Calculated properties

Hg6PbCdSe8 (Pm) | GGA-PBEsol | formation energy -0.23 eV atom⁻¹
Al3NiRhRu (P4mm) | DFT-LDA | formation energy -0.84 eV atom⁻¹